{"compound": "Li2InSn", "space_group": "Fm-3m", "system": "at 2 GPa", "method": "PET-OMAD-S (machine-learned potential)", "min. optical phonon freq. at Γ (imag. as negative) [cm⁻¹]": 91.37}
{"compound": "Ti3InN4", "space_group": "Pm-3m", "method": "PBE", "min. optical phonon freq. at Γ (imag. as negative) [cm⁻¹]": 128.3}
{"compound": "tantalum molybdenum telluride TaMoTe₄", "system": "2D sheet", "method": "PBE", "mean distance to the closest neighbouring atom [Å]": 2.759, "separation of the outermost nuclei along the surface normal [Å]": 3.785, "unit-cell parameter a [Å]": 3.613, "unit cell dimension b [Å]": 6.251, "average of the 3 shortest interatomic distances from the Te site [Å]": 2.779}
{"compound": "Li3Ag2", "space_group": "P4/mmm", "method": "SCAN", "D(E) averaged from about 0.2 eV below to about 0.2 eV above EF [states/eV per atom]": 0.295}
{"compound": "MgPb₃Se₂Te₂", "space_group": "P3m1, trigonal", "method": "PBEsol", "ρ_calc [g/cm^3]": 5.855, "mean distance to the closest neighbouring atom [Å]": 2.877, "unit-cell parameter a [Å]": 4.447, "length of lattice vector c [Å]": 35.07, "average of the 4 shortest interatomic distances from the Pb site [Å]": 3.012}
{"compound": "barium strontium antimonide BaSr₂Sb₂", "space_group": "Cmc2₁, orthorhombic", "method": "PBEsol", "theoretical band gap [eV]": 0.27}
{"compound": "Sc3AlO6", "space_group": "R3", "method": "PBEsol", "remark": "doubtful", "hole effective mass mh* harmonically averaged over directions [mₑ]": 1.270}
{"compound": "Al₂SSe", "space_group": "P6̄m2, hexagonal", "system": "P = 4 GPa", "method": "PBE+D3(BJ)", "atomic volume [A^3/atom]": 20.9}
{"compound": "GeC", "space_group": "P3m1", "system": "-4.5% biaxial strain in the (0001) plane", "method": "r2SCAN", "theoretical smallest direct gap [eV]": 3.799}
{"compound": "potassium tantalum niobium oxide K₂TaNbO₆", "space_group": "P4/mmm, tetragonal", "system": "P = 8 GPa", "method": "PBEsol", "unit-cell parameter a [Å]": 3.939, "length of lattice vector c [Å]": 7.878, "ρ_calc [g/cm^3]": 6.088, "mean distance to the closest neighbouring atom [Å]": 2.130, "minimum first-shell coordination distance d_min of K [Å]": 2.778, "first-shell K bond distance (max.) [Å]": 2.792}
{"compound": "Pb2GeGa5", "space_group": "P3m1", "method": "PET-MAD-S 1.6 (machine-learned potential)", "C44 [GPa]": 10.83, "Poisson's ratio from the Hill-averaged bulk and shear moduli": 0.359, "longitudinal acoustic velocity (polycrystalline average) [km s⁻¹]": 3.165, "transverse sound velocity vt of the polycrystalline aggregate [km s⁻¹]": 1.482, "ΘD (elastic) [K]": 170.1}
{"compound": "indium phosphide InP", "system": "uniaxial [110] strain of +0.75%", "measured": "unstrained InP (cubic (-43m), F-43m): band gap 1.35 eV", "method": "r2SCAN", "theoretical smallest direct gap [eV]": 0.993}
{"compound": "intermetallic LuNiIn₂Al₂", "space_group": "Cmcm, orthorhombic", "method": "PBE", "net magnetic moment μ [μB/atom]": 0.00}
{"compound": "magnesium aluminum hafnium oxide MgAl₂HfO₆", "space_group": "P4/mmm, tetragonal", "method": "LAK", "remark": "doubtful", "effective mass of electrons [mₑ]": 0.73}
{"compound": "tantalum tungsten carbide Ta₃W₂C₅", "space_group": "I4/mmm, tetragonal", "system": "+1.6% biaxial strain parallel to (001), zero out-of-plane strain", "method": "PET-OMAD-S (machine-learned potential)", "energy relative to the unstrained structure [meV/atom]": 13.21, "mean in-plane normal stress in the tension-positive convention [GPa]": 11.86}
{"compound": "S₂Si", "space_group": "Pa3̄, cubic", "method": "LDA (VWN)", "remark": "doubtful: it includes the strain energy of another functional's geometry", "relative total energy (I4̄2d phase taken as zero) [meV/atom]": 339.2}